Computed values

## Mo₁₂Mg₇Rb₂O₃₂ in #166
r2SCAN meta-GGA results
shear modulus: 65 GPa
Young's modulus: 168 GPa

## 3R-AlAgO₂
r2SCAN+rVV10 results
shear modulus: 63 GPa
Young's modulus: 169 GPa

## Au₄Cu₆Pt₈Ru₉ in #8
r2SCAN meta-GGA results
shear modulus: 70 GPa
Young's modulus: 192 GPa

## ZrRu6AlC2 in P4/mmm
r2SCAN meta-GGA results
shear modulus: 163 GPa
Young's modulus: 408 GPa

## LiCuAl in P-3m1
r2SCAN meta-GGA results
shear modulus: 61 GPa
Young's modulus: 146 GPa

## Li2GeOSe2 in Cmc21
r2SCAN meta-GGA results
shear modulus: 13 GPa
Young's modulus: 34 GPa

## Sc₂C₃N₆ in #193
r2SCAN meta-GGA results
shear modulus: 19 GPa
Young's modulus: 50 GPa

## (CH₄)(S₈) in #85
r2SCAN+rVV10 results
shear modulus: 6 GPa
Young's modulus: 15 GPa